Computed values

With r2SCAN meta-GGA, we obtain for tetragonal Ga₄La₂MgPd₃ (P4̄m2) a ρλ along the worst axis of 33.5 ×10⁻¹⁶ Ω m².
Calculations on hexagonal GaInPt (P6̄2m) with r2SCAN meta-GGA yield a ρλ along the worst axis of 13.9 ×10⁻¹⁶ Ω m².
With r2SCAN meta-GGA, we obtain for tetragonal Al₄Au₂SiY (P4/nmm) a ρλ along the worst axis of 24.5 ×10⁻¹⁶ Ω m².
Calculations on tetragonal Al₂FeMn (I4/mmm) with r2SCAN meta-GGA yield a ρλ along the worst axis of 17.4 ×10⁻¹⁶ Ω m².
With r2SCAN meta-GGA, we obtain for monoclinic MnNiSi₂ (Cm) a ρλ along the worst axis of 737 ×10⁻¹⁶ Ω m².
Calculations on tetragonal Sc₃Y₅ (P4mm) with r2SCAN meta-GGA yield a ρλ along the worst axis of 199 ×10⁻¹⁶ Ω m².
With r2SCAN meta-GGA, we obtain for monoclinic Ag₅Au₇ (C2/m) a ρλ along the worst axis of 12.1 ×10⁻¹⁶ Ω m².
With r2SCAN meta-GGA, we obtain for Hf3Re2Tl (P4/mmm) a ρλ along the worst axis of 50.1 ×10⁻¹⁶ Ω m².
With r2SCAN meta-GGA, we obtain for tetragonal CaGe₂IrMg (I4̄m2) a ρλ along the worst axis of 23.1 ×10⁻¹⁶ Ω m².
Calculations on hexagonal Au₃CaGa₂ (P6₃/mmc) with r2SCAN meta-GGA yield a ρλ along the worst axis of 16.5 ×10⁻¹⁶ Ω m².
Calculations on orthorhombic BaCaSr₂ (Pmmm) with r2SCAN meta-GGA yield a ρλ along the worst axis of 61.2 ×10⁻¹⁶ Ω m².
With r2SCAN meta-GGA, we obtain for monoclinic Cu₂Mg₂Si (C2/c) a ρλ along the worst axis of 18.9 ×10⁻¹⁶ Ω m².
With r²SCAN+rVV10, we obtain for trigonal Ag₃BaSb₂ (P3̄m1) a ρλ along the worst axis of 26.7 ×10⁻¹⁶ Ω m².
Calculations on hexagonal InNi₂Si (P6₃/mmc) with r2SCAN meta-GGA yield a ρλ along the worst axis of 22.8 ×10⁻¹⁶ Ω m².
Calculations on monoclinic Ag₇Au₂Pt₂ (C2/m) with r2SCAN meta-GGA yield a ρλ along the worst axis of 17.1 ×10⁻¹⁶ Ω m².
With r2SCAN meta-GGA, we obtain for La5PtIn2 (Pbam) a ρλ along the worst axis of 35.7 ×10⁻¹⁶ Ω m².